Computed values

DFT (r2SCAN) run on tetragonal Mg5Pd3 [I4/mcm] finished: cell volume per atom = 18 Å^3/atom
hybrid DFT (HSE06) run on trigonal PbAlSbO6 [P-31c] finished: calculated band gap Eg = 1.9 eV
r²SCAN with spin–orbit coupling run on triclinic C15H17N3O [P-1] finished: SOC-induced valence-band spin splitting = 0.00 meV, α (VB spin splitting) = 0.00 eV Å, spin-orbit-induced spin splitting in the conduction band = 0.00 meV, conduction band spin splitting parameter αc = 0.00 eV Å
r²SCAN+rVV10 run on fcc Kr finished: ΔHf = -0.1 eV per atom